DFT results

When ψ-Au3In2 (biaxially strained by -0.8% in the (10-10) plane) is calculated with HSE06, the density of states within about 0.2 eV of the Fermi level is 0.215 states/eV per atom, the energy relative to the unstrained cell is -0.084 meV/atom and the mean in-plane stress, positive in tension is -0.023 GPa.
When Nb1 Pt8 in I4/mmm is calculated with r2SCAN, the density is 19.73 g/cm³, the mean distance to the nearest neighbour is 2.752 Å, the lattice constant a is 8.407 Å, the lattice constant c is 3.938 Å and the mean distance from the Pt site to its 8 nearest neighbours is 2.778 Å.
We ran HSE03 on PdFeCo6 in Cmmm and found that its computed band gap is 0.00 eV.
When CoPt3Ni2Si3 in Imm2 (+1% uniaxial strain along [001]) is calculated with r²SCAN+SOC, the computed band gap is 0.00 eV.
When C3H3BrN2O3 in P21/m is calculated with HSE06+D3, the computed band gap is 4.31 eV.
We ran BLYP on Hf1 La1 O6 Sb1 in P312 and found that its energy of formation is -2.72 eV/atom.
We ran r2SCAN on Cu3 Ni1 Ti4 in Pmm2 and found that its density of states within about 0.2 eV of the Fermi level is 0.602 states/eV per atom.
We ran r2SCAN on LaPtPdIn2 in P4/nmm (+2.25% shear strain between [110] and [001]) (remark: doubtful: it relaxed to a cell whose proportions differ from the given one's by over 8%) and found that its density of states within about 0.2 eV of the Fermi level is 0.683 states/eV per atom, its energy relative to the unstrained cell is -0.505 meV/atom and its shear stress is 0.081 GPa.